When rutile-type tantalum dioxide is calculated with hybrid DFT (HSE06), the mean density of states in a window of roughly ±0.2 eV centred on E$_{F}$ is 0.193 states/eV per atom.

When InTaNi$_{2}$ (#123) (at the lattice parameters of AlTaNi$_{2}$) is calculated with AM05, the mean density of states in a window of roughly ±0.2 eV centred on E$_{F}$ is 0.722 states/eV per atom and the average Fermi velocity is 4.676 10⁵ m/s.